DFT results

When gallium phosphide is calculated with GW (G0W0@LDA), the computed energy band gap is 2.27 eV. Measurements on it find a band gap of 2.3 eV (p-type). We ran HSE06@PBE on trigonal W<sub>2</sub>MoO<sub>9</sub> (P-3m1, trigonal) (+1.5% biaxial strain parallel to (0001)) and found that its computed energy band gap is 1.91 eV. When ScGaAl2N4 (P-42m) (+0.8% biaxial strain in the (001) plane) is calculated with r2SCAN meta-GGA, the computed energy band gap is 3.55 eV. When trigonal YScAl<sub>2</sub>O<sub>6</sub> (P-3m1, trigonal) (+2.4% equibiaxial strain in (10-10), other strain components zero) is calculated with r2SCAN meta-GGA, the computed energy band gap is 4.35 eV. We ran HSE06 hybrid DFT on monoclinic GaIn<sub>2</sub>BN<sub>4</sub> (Pm, monoclinic) and found that its computed energy band gap is 1.44 eV. When trigonal HfZrSn<sub>2</sub>S<sub>8</sub> (P3m1, trigonal) (+0.8% biaxial strain parallel to (0001)) is calculated with HSE06@PBE, the computed energy band gap is 1.90 eV. When orthorhombic ordered PtGe<sub>0.25</sub>Si<sub>0.75</sub> (Cmc2<sub>1</sub>, orthorhombic) (+0.5% biaxial strain parallel to (001)) is calculated with r2SCAN meta-GGA, the computed energy band gap is 0.00 eV. When α-quartz GeO2 (P3221) (+3% biaxial strain in the (0001) plane, other dimensions held) is calculated with HSE06@PBE, the computed energy band gap is 5.18 eV. In the lab, unstrained GeO2 (hexagonal, quartz type, P3121) shows a band gap of 6.6 eV.